Simulation summary

At the harmonic transition-state theory on r2SCAN+rVV10//rev-vdW-DF2 level, ring cleavage of surface-bound cyclo[CH(O)CHCHCHCH] to give the open-chain species CHCHCHCHCHO* on Ru(0001) (remark: the same calculation in rev-vdW-DF2 missed its lab check on barriers) shows a decadic logarithm of the forward rate coefficient in s⁻¹ at 200 °C of 7.0, a decadic logarithm of the forward rate coefficient in s⁻¹ at 300 °C of 8.0, a decadic logarithm of the forward rate coefficient in s⁻¹ at 400 °C of 8.8 and a log₁₀ of the backward rate constant kb (s⁻¹) at 300 °C of 1.2.

According to harmonic transition-state theory on RPBE//rev-vdW-DF2, the reaction cyclo[C(CH2)CHCHCHCH]* + O* → cyclo[C(CH)CHCHCHCH]* + OH* on Rh(211) has a 200 °C forward rate constant per site at unit coverages, log10(k/s⁻¹) of -0.3, a 300 °C forward rate constant per site at unit coverages, log10(k/s⁻¹) of 2.0, a 400 °C forward rate constant per site at unit coverages, log10(k/s⁻¹) of 3.6 and a log10 of the reverse rate constant in s⁻¹ at 300 °C, per site at unit coverages of 4.5.

At the harmonic transition-state theory on optB88-vdW//rev-vdW-DF2 level, the surface reaction HI(ads) → H(ads) + I(ads) on Mo(321) (remark: the same calculation in rev-vdW-DF2 missed its lab check on barriers; the saddle is mainly another motion than the bond's breaking) shows a decadic logarithm of the forward rate coefficient in s⁻¹ at 200 °C of 11.2, a decadic logarithm of the forward rate coefficient in s⁻¹ at 300 °C of 11.3, a decadic logarithm of the forward rate coefficient in s⁻¹ at 400 °C of 11.5, a log10 of the reverse rate constant in s⁻¹ at 300 °C, per site at unit coverages of -9.9 and a common logarithm of the reaction probability per molecule striking the surface from the gas at 300 °C of 0.0.

At the harmonic transition-state theory on r2SCAN+rVV10//rev-vdW-DF2 level, the reaction SiCl2CH3* → CH3* + SiCl2* on Si-terminated PtSi(011) (axes b < a < c) (remark: the same calculation in rev-vdW-DF2 missed its lab check on barriers) shows a decadic logarithm of the forward rate coefficient in s⁻¹ at 200 °C of -2.2, a decadic logarithm of the forward rate coefficient in s⁻¹ at 300 °C of 0.4, a decadic logarithm of the forward rate coefficient in s⁻¹ at 400 °C of 2.2 and a log10 of the reverse rate constant in s⁻¹ at 300 °C, per site at unit coverages of -1.9.

According to harmonic transition-state theory on rev-vdW-DF2, splitting of chemisorbed MoF6 into adsorbed MoF5 and a fluorine adatom on Si-terminated Mo3Si(110) (remark: this method missed its lab check on barriers; the barrier may be too low, as DFT didn't follow the whole path) has a decadic logarithm of the forward rate coefficient in s⁻¹ at 200 °C of 5.3, a decadic logarithm of the forward rate coefficient in s⁻¹ at 300 °C of 6.4, a decadic logarithm of the forward rate coefficient in s⁻¹ at 400 °C of 7.1, a log10 of the reverse rate constant in s⁻¹ at 300 °C, per site at unit coverages of -3.5 and a common logarithm of the reaction probability per molecule striking the surface from the gas at 300 °C of 0.0.

According to harmonic transition-state theory on rev-vdW-DF2, AlCl3I* → AlCl3* + I* on the Al-terminated θ-CuAl2(001) surface (remark: this method missed its lab check on barriers) has a decadic logarithm of the forward rate coefficient in s⁻¹ at 200 °C of 12.1, a decadic logarithm of the forward rate coefficient in s⁻¹ at 300 °C of 12.1, a decadic logarithm of the forward rate coefficient in s⁻¹ at 400 °C of 12.1 and a log10 of the reverse rate constant in s⁻¹ at 300 °C, per site at unit coverages of 10.3.

At the harmonic transition-state theory on optB88-vdW//rev-vdW-DF2 level, Al(CH3)3Cl(ads) → Al(CH3)2Cl(ads) + CH3(ads) on mixed-terminated (Al/Sc) Al3Sc(111) (remark: the same calculation in rev-vdW-DF2 missed its lab check on barriers; an adsorbate has partly split) shows a decadic logarithm of the forward rate coefficient in s⁻¹ at 200 °C of 6.5, a decadic logarithm of the forward rate coefficient in s⁻¹ at 300 °C of 7.4 and a decadic logarithm of the forward rate coefficient in s⁻¹ at 400 °C of 8.1.

According to harmonic transition-state theory on optB88-vdW//rev-vdW-DF2, the reaction Ir(CH2CHCH2)(CH2CCH2)* → Ir(CH2CHCH2)* + CH2CCH2* on Ir(111) (remark: the same calculation in rev-vdW-DF2 missed its lab check on barriers) has a decadic logarithm of the forward rate coefficient in s⁻¹ at 200 °C of 9.9, a decadic logarithm of the forward rate coefficient in s⁻¹ at 300 °C of 10.6, a decadic logarithm of the forward rate coefficient in s⁻¹ at 400 °C of 11.1 and a log10 of the reverse rate constant in s⁻¹ at 300 °C, per site at unit coverages of 10.2.

According to harmonic transition-state theory on rev-vdW-DF2, Cl transfer from adsorbed SiCl3OC(CH3)(CHC(CH3)(O)) to the Si-terminated IrSi(011) surface (lattice constants b < a < c) to give SiCl2OC(CH3)(CHC(CH3)(O))* and Cl* (remark: this method missed its lab check on barriers; a lower, chelated state may have been missed) has a decadic logarithm of the forward rate coefficient in s⁻¹ at 200 °C of 4.2, a decadic logarithm of the forward rate coefficient in s⁻¹ at 300 °C of 5.6 and a decadic logarithm of the forward rate coefficient in s⁻¹ at 400 °C of 6.6.

At the harmonic transition-state theory on optB88-vdW//rev-vdW-DF2 level, the reaction SiBrCl* → SiBr* + Cl* on Si-terminated NbSi2(10-12) (remark: the same calculation in rev-vdW-DF2 missed its lab check on barriers) shows a decadic logarithm of the forward rate coefficient in s⁻¹ at 200 °C of 9.8, a decadic logarithm of the forward rate coefficient in s⁻¹ at 300 °C of 10.3, a decadic logarithm of the forward rate coefficient in s⁻¹ at 400 °C of 10.6 and a log10 of the reverse rate constant in s⁻¹ at 300 °C, per site at unit coverages of 3.5.

At the harmonic transition-state theory on r2SCAN+rVV10//rev-vdW-DF2 level, the reaction SiH3Cl* → SiH2Cl* + H* on Si-terminated TiSi(210) (axes b < c < a) (remark: the same calculation in rev-vdW-DF2 missed its lab check on barriers) shows a decadic logarithm of the forward rate coefficient in s⁻¹ at 200 °C of 12.0, a decadic logarithm of the forward rate coefficient in s⁻¹ at 300 °C of 12.3, a decadic logarithm of the forward rate coefficient in s⁻¹ at 400 °C of 12.5, a log10 of the reverse rate constant in s⁻¹ at 300 °C, per site at unit coverages of 12.0 and a common logarithm of the reaction probability per molecule striking the surface from the gas at 300 °C of 0.0.

At the harmonic transition-state theory on optB88-vdW//rev-vdW-DF2 level, MoOBr3(ads) → MoOBr2(ads) + Br(ads) on hexagonal MoSi2(10-11) (Si termination) (remark: the same calculation in rev-vdW-DF2 missed its lab check on barriers; the surface itself rearranges; no saddle, as the path falls straight to the products) shows a decadic logarithm of the forward rate coefficient in s⁻¹ at 200 °C of 13.0, a decadic logarithm of the forward rate coefficient in s⁻¹ at 300 °C of 13.0, a decadic logarithm of the forward rate coefficient in s⁻¹ at 400 °C of 12.9 and a log10 of the reverse rate constant in s⁻¹ at 300 °C, per site at unit coverages of 5.3.